{"compound": "ZrO2 with the monoclinic P21/c structure and 6.25% cationic substitution by Ti", "system": "epitaxially strained to the (001) plane of the polar phase at +2% biaxial strain, in its own lowest-energy orientation, single Zr30Ti2O64 SQS", "method": "PBEsol", "remark": "not checked against measurements", "shortest cell edge in the pseudocubic setting [angstrom]": 5.126, "middle pseudocubic lattice parameter [angstrom]": 5.131, "maximum pseudocubic lattice parameter [angstrom]": 5.354}
{"compound": "Si(100)-(2×1), with one H on each dimer atom", "system": "etch step (*O)(*Si)(*SiH)SiH + HCl(g) → (*O)(*Si)SiHCl + *SiH2 (HCl breaking the Si-Si dimer bond; O inserted in one of its back bonds), 1.18 nm² cell", "method": "rev-vdW-DF2//r²SCAN+rVV10", "remark": "not checked against measurements", "adsorption energy before reaction (negative if bound) [eV]": -0.30, "energy change from the separated reactants to the product [eV]": -1.18}
{"compound": "amorphous InGaZnO4", "system": "O atom (neighbours Ga at 1.87 Å (which has 4 O), In at 2.16 Å (5 O), Zn at 2.26 Å (5 O), In at 2.34 Å (5 O); 2.39 Å from the defect) at an O vacancy (charge +2; the missing O was bonded to 3 In and 1 Zn; nearest metals Zn at 1.7 Å, In at 2.2 Å, In at 2.3 Å, Ga at 3.1 Å and Ga at 3.3 Å), 1 eV broadening, energy scale calibrated to ZnO's measured peak", "method": "LAK with a full core hole on r²SCAN geometries", "remark": "such values missed their lab check; a learned potential made the glass; includes a lasting rearrangement of the glass", "O K-edge absorption threshold (taken at a cross-section of 0.25 Mb) [eV]": 531.68, "O K-edge XAS intensity-weighted average energy (IWAE, 528–548 eV) [eV]": 537.92, "E_peak (O K-edge XAS, peak 1 of 2) [eV]": 533.4, "O K-edge absorption peak energy (2nd of 2 peaks) [eV]": 536.9}
{"compound": "the reaction COOH* → COH* + O* on Ni(111)", "method": "r²SCAN+rVV10//rev-vdW-DF2", "remark": "not checked against measurements", "ΔE of reaction with adsorbates at infinite separation [eV]": -0.15}
{"compound": "AlH(N(CH3)3)* on Pt(111)", "method": "rev-vdW-DF2", "remark": "this method missed its lab check; a pose with a barely broken bond is lower; some starts fell apart, so it may be short-lived", "energy of formation from Al(s), CH4(g), NH3(g) and H2(g) [eV]": -0.69}
{"compound": "SiO2", "space_group": "No. 152", "system": "alpha-quartz form, loaded perpendicular to (10-10), transverse cell dimensions held constant", "method": "r2SCAN", "remark": "past the peak, where the crystal may have given way", "volume strain εV in tension at ε = 37.5% [%]": 37.5}
{"compound": "4H-SiC(0001) with bilayer-height steps and H termination away from the reaction site", "system": "reaction F* + H* → HF(g) (recombinative desorption) at an atom of a step's edge and a top atom bonded to it (C-F and Si-H), 2.62 nm² slab cell", "method": "r²SCAN+rVV10", "remark": "this method missed its lab check on barriers", "reaction barrier [eV]": 3.23, "reverse activation barrier measured from the adsorbed final state [eV]": 2.40}
{"compound": "hydroxylated monoclinic ZrO2(-111) with 4.5 bridging OH nm⁻²", "system": "inhibitor layer of bis(dimethylamino)dimethylsilane (bound by SiMe2(NMe2)2 + H* → SiC4H12N* + C2H7N), lateral cell area: 1.33 nm²", "method": "optB88-vdW//r²SCAN+rVV10", "remark": "r2SCAN+rVV10 missed its lab check on layers' densities and losses", "reaction energy per molecule for raising the grafting density from 0 to 0.8 nm⁻² [eV]": -1.58, "reaction energy per molecule for raising the grafting density from 0.8 to 1.5 nm⁻² [eV]": -1.74, "reaction energy per molecule for raising the grafting density from 1.5 to 2.3 nm⁻² [eV]": -1.59, "reaction energy per molecule for raising the grafting density from 2.3 to 3 nm⁻² [eV]": 0.43}
{"compound": "clean C54-TiSi2(001)", "system": "As atom (bonded to 3 H, and to Ti of the surface) of intact adsorbed AsH3, coverage 0.64 × 10¹⁴ cm⁻²", "method": "r²SCAN ΔSCF on r²SCAN+rVV10 geometries", "remark": "its lab check passed, but had no case like this; the thin slab distorts; the surface is metastable, as it has a lower form; its calibration, in a metal, may not carry over; at best metastable, as a reacted form is lower", "EB(As 3d5/2) (EF = 0, calibrated to one experimental line) [eV]": 43.01}
{"compound": "Mo(110) (clean surface)", "system": "reaction hexyne → C6H9* + H* (by C-H scission; hexyne = 3-hexyne), lateral cell area: 1.12 nm²", "method": "r²SCAN+rVV10", "dTS(C–H) of the bond cleaved in the reaction [angstrom]": 1.64, "TS imaginary frequency (lower bound) [cm⁻¹]": 948, "zero-point energy difference between the transition state and the separated reactants [eV]": -0.20}
{"compound": "the gas-phase reaction SiH3(NCO) → SiH2 + HNCO", "method": "ωB97M-V//PBE0-D3(BJ)", "remark": "not checked against measurements", "ΔH_rxn at 298 K [kJ mol⁻¹]": 304.2, "G(products) − G(reactants) at 298 K and 1 bar [kJ mol⁻¹]": 262, "G(products) − G(reactants) at 500 K and 1 bar [kJ mol⁻¹]": 231, "G(products) − G(reactants) at 700 K and 1 bar [kJ mol⁻¹]": 200}
{"compound": "monoclinic HfO2", "system": "N interstitial defect, charge +2, C1 symmetry, local vibrational mode: the 2nd highest of 2, an asymmetric O-N-O stretch", "method": "r2SCAN", "remark": "its lab check passed, but had no case like this", "harmonic frequency [cm⁻¹]": 918, "harmonic frequency ω with nitrogen-15 substituted for the defect's nitrogen-14 atom [cm⁻¹]": 900}
{"compound": "amorphous mixed oxide of indium, gallium and zinc in the atomic proportions 1:1:4", "system": "In atom (with a share of the trapped electrons; neighbours O at 2.07, 2.15 and 2.42 Å; nearest metal Zn at 2.80 Å; 2.72 Å from the defect) at interstitial H (charge -1; as a hydroxyl; nearest metals Zn at 2.5 Å, Zn at 2.6 Å, In at 2.7 Å, In at 2.8 Å and Zn at 2.9 Å)", "method": "LAK ΔSCF on r²SCAN geometries", "remark": "not checked against measurements; a learned potential made the glass; it may ionize in a larger cell; metals trap two of the electrons, and in HSE06 such forms are almost never as stable as charge +1; without the cell's charged background, about 0.2 eV higher per unit of positive charge", "core-electron binding energy shift ΔCEBE of In 3d from the In mean in the defect-free film [eV]": -0.52}
{"compound": "isolated Bi atom on substrate-free 1T-PtS2 single layer with a cross-layer S vacancy pair on nearest-neighbour top and bottom sites", "system": "at its adsorption site", "method": "r²SCAN+rVV10", "remark": "this method missed its lab check", "out-of-plane distance from the centre plane of the sheet [angstrom]": 1.86}
{"compound": "substitutional Cl on Si sites at the (114)[1-10] symmetric tilt grain boundary of C11b-MoSi2", "system": "energetically preferred site, 0.81 nm² of boundary area per solute atom", "method": "r2SCAN", "distance from the Cl solute to the nearest Mo atom [angstrom]": 2.31, "distance from the Cl solute to the nearest Si atom [angstrom]": 2.73, "Bader charge on the Cl solute atom [e]": -0.69, "Voronoi volume VV of solute Cl [Å³]": 16.4}
{"compound": "GaN", "space_group": "No. 186", "system": "H interstitial at the (11-20) prismatic stacking fault, 1/2[1-101] shift, net charge +1 in units of the elementary charge", "method": "r2SCAN", "remark": "not checked against measurements", "segregation energy for the most stable site in the planar fault, with negative values meaning binding [eV]": -1.080}
{"compound": "diamond-cubic Ge", "system": "substitutional Co impurity, N↑ − N↓ equivalent to 0 μB at q = +1 and 1 μB at q = 0", "method": "DD-r²SCAN", "remark": "may be a broken-symmetry spin state; one charge would lose its carrier to a band; this level is far from its measurements", "(0/+) level relative to the valence band maximum [eV]": -0.23, "(0/+) level's depth below the conduction band minimum [eV]": 0.94, "expt.": "Ge (Fd-3m): defect level above the valence band = 0.09 eV (for Co, donor, D+ state), defect level below the conduction band = 0.57 eV (for Co, donor)"}
{"compound": "bare Cu(111)", "system": "Ga atom (bonded to 3 C, and to 3 Cu of the surface) of intact adsorbed GaEt3, coverage 1.14 per nm²", "method": "r²SCAN on r²SCAN+rVV10 geometries", "net Bader charge of the gallium atom in the ground state [e]": 1.01, "Ga Bader charge (core-hole state, incl. hole charge) [e]": 1.05, "ΔN_Bader of the adsorbate (core-hole state minus ground state, overestimates charge transfer)": 0.79}
{"compound": "C dangling bond (three Si back bonds) near the interface of SiO2 with the polar faces of 4H-SiC", "system": "1.0 Å from the SiO2/4H-SiC(000-1) C-face interface (interface 2), on the 4H-SiC side", "method": "HSE06", "remark": "one site in one model; one charge is only metastable; this method failed its lab check", "Et − Ev (+1/0), 4H-SiC [eV]": -0.19, "E_CBM − ε(+1/0) in 4H-SiC [eV]": 3.33, "(+1/0) charge transition level above the VBM of amorphous SiO2 [eV]": 2.17, "EC − Et (+1/0, a-SiO2) [eV]": 5.30}
{"compound": "WC", "space_group": "P-6m2", "system": "randomly placed W vacancies, 2.9 per 100 lattice sites, or 6% of the W sites, atoms at rest, averaged over directions", "method": "LDA + Kubo-Greenwood on PBEsol geometries", "remark": "not checked against measurements", "residual electrical resistivity [uOhm cm]": 202, "residual resistivity per unit defect concentration [μΩ cm per % of sites]": 69}
{"compound": "atomic F adsorbed on bare Ru(0001)", "system": "coverage 0.99 per nm²", "method": "vdW-DF2", "shortest bond from adsorbate F to surface Ru [angstrom]": 2.31}
{"compound": "diamond (C)", "system": "substitutional I impurity, charge state +1, free-carrier scattering neglected, defect concentration 1 × 10²⁰ cm⁻³", "method": "r²SCAN + T-matrix and Boltzmann transport", "remark": "this method missed its lab check on dopants that give free carriers", "phonon thermal conductivity kph at 300 K for a Casimir length of 20 nm [W/m·K]": 56.6, "phonon thermal conductivity kph at 300 K for a Casimir length of 100 nm [W/m·K]": 132, "phonon thermal conductivity kph at 300 K for a Casimir length of 1000 nm [W/m·K]": 210}
{"compound": "Hf2In5", "space_group": "No. 127", "system": "relaxed using the r2SCAN functional", "method": "PBEsol + Boltzmann transport with a constant mean free path", "remark": "not checked against measurements", "Δρ⊥/ρ0 (orbital, averaged over three axes, Bλ = 100 T·nm) [%]": 4.8, "Δρ⊥/ρ0 (orbital, averaged over three axes, Bλ = 1000 T·nm) [%]": 99, "orbital LMR at B × MFP = 100 T nm (mean of three axes) [%]": 2.8, "orbital LMR at B × MFP = 1000 T nm (mean of three axes) [%]": 42}
{"compound": "NiSi2", "space_group": "No. 225", "system": "P randomly substituted for Si, Si-site fraction 18%, overall site fraction 12.1/100, no phonons, direction-averaged", "method": "LDA + Kubo-Greenwood on PBEsol geometries", "remark": "not checked against measurements", "residual electrical resistivity [uOhm cm]": 44.7, "residual resistivity per unit defect concentration [μΩ cm per % of sites]": 3.7}
{"compound": "the reactant complex of the gas-phase reaction MoH2Cp2 + Si(OSiH3)3 → MoHCp2 + SiH(OSiH3)3", "system": "doublet; second reactant: a molecular model of an E′ centre, which is a threefold Si with an unpaired electron; surface modeled: silica", "method": "ωB97X-D3(BJ)", "net unpaired spin population on the atoms from the first reactant": 0.97}
{"compound": "the reaction CH3OH* → CH2OH* + H* on W(110)", "method": "RPBE//rev-vdW-DF2", "remark": "not checked against measurements", "ΔE of reaction with adsorbates at infinite separation [eV]": -0.35}
{"compound": "amorphous HfO2 between TiN(001) electrodes with 5.2 more O per nm²", "system": "Hf atom (bonded to 6 O at 1.98 to 2.21 Å; 2.1 Å from the defect's centre; 5.4 Å into the amorphous HfO2 from the electrode's outer plane) at an O vacancy (4.2 Å into the amorphous HfO2 from the electrode's outer plane) in a stack", "method": "r²SCAN ΔSCF", "remark": "atoms' shifts narrowly missed their lab check; one small model of the interface; the stack has a lower, rebuilt form; includes a wider rearrangement of the stack; the shift's zero is unsure by a few tenths of an eV; the frozen core made Hf's shifts 21% too large in test molecules", "ΔBE(Hf 4f) vs. the defect-free a-HfO2 average at 3–5.5 Å from the metal [eV]": -0.14}
{"compound": "Si vacancy with added 3 H near the interface of SiO2 on Si(001) (model 3)", "system": "at a depth of 3.4 Å in the Si from interface 1", "method": "TASK", "remark": "one site in one model; shallow levels aren't counted", "stable defect charge at EF − EV = 0, with EV that of Si [e]": 0.00, "stable defect charge at the n-type limit of the Si gap (EF = E_CBM) [e]": -1}
{"compound": "Mo2N(001) slab (β phase, Mo/N termination) with N2H4 adsorbed", "method": "detailed balance with unit sticking on RPBE//rev-vdW-DF2", "remark": "the same calculation in rev-vdW-DF2 missed its lab check on binding energies", "log10 k_des(200 °C) in s⁻¹": 9.2, "log10 k_des(300 °C) in s⁻¹": 10.6, "log10 k_des(400 °C) in s⁻¹": 11.6}
{"compound": "amorphous mixed oxide of indium, gallium and zinc in the atomic proportions 2:1:1", "system": "Ga atom (bonded to 4 O; 3.99 Å from the defect) at an O vacancy holding one H (charge +1; as H on metal; the missing O was bonded to 2 In and 1 Ga; nearest metals In at 2.1 Å, In at 2.1 Å, Ga at 2.8 Å, Zn at 3.7 Å and Ga at 3.9 Å)", "method": "LAK on r²SCAN geometries", "remark": "such values missed their lab check; a learned potential made the glass; includes a lasting rearrangement of the glass", "C_Q(⁷¹Ga) [MHz]": 23.9}
{"compound": "the gas-phase dissociative ionization e⁻ + SnH3 → SnH2 + H⁺ + 2 e⁻", "method": "PBE0-D3(BJ)//ωB97X-D3(BJ)", "remark": "not checked against measurements", "thermodynamic threshold (T = 0 K) [eV]": 15.67}
{"compound": "gas-phase dissociation WO(NMe2) → WO + NMe2", "method": "B2GP-PLYP-D3(BJ)//ωB97X-D3(BJ)", "remark": "not checked against measurements; a ground state's spin is unsure", "BDE at 0 K [eV]": 3.60}